molybdenum(IV) sulfide, lattice S atom given an initial recoil energy, 2H phase, Mo coordination 3, 150 atoms, 0 K, r2SCAN+rVV10 a and c, recoil ~3° from the direction opposite one bond, 98° from the nearest bond, polar angle 133° from c, impact parameter 0.2 Å relative to the S atom 4.8 Å ahead, one trajectory, recoil energy 9.09 eV; r²SCAN molecular dynamics; displacement of the primary knock-on atom from its lattice site at 38.71 fs 2.08 Å; displacement of the primary knock-on atom from its lattice site at 58.43 fs 2.61 Å; displacement of the primary knock-on atom from its lattice site at 90.28 fs 2.99 Å; displacement of the primary knock-on atom from its lattice site at 132.75 fs 3.46 Å; displacement of the primary knock-on atom from its lattice site at 196.45 fs 4.51 Å; displacement of the primary knock-on atom from its lattice site at 297.31 fs 4.69 Å
aluminum trifluoride, lattice F atom given an initial recoil energy, α-AlF₃, CN 2 (Al), 176-atom box at 0 K, [-0.81 -0.19 1 0.1] recoil 79° from the nearest neighbour bond, impact parameter 0.8 Å on the F atom 3.3 Å away along the path, one trajectory, PKA energy 35.7 eV; r²SCAN molecular dynamics; displacement of the primary knock-on atom from its lattice site at 30.11 fs 2.85 Å; displacement of the primary knock-on atom from its lattice site at 44.79 fs 2.84 Å; displacement of the primary knock-on atom from its lattice site at 69.43 fs 2.70 Å; displacement of the primary knock-on atom from its lattice site at 103.52 fs 2.66 Å; displacement of the primary knock-on atom from its lattice site at 151.46 fs 2.84 Å; displacement of the primary knock-on atom from its lattice site at 229.11 fs 3.02 Å